{"formula": "fourfold F beside Sn and Mg in polar HfO2 at Δμ(O) = −3 eV", "xc": "VASP (HSE06 single points, Freysoldt)", "remark": "Fermi level 2 eV below the conduction edge", "formation energy [eV]": 0.00793}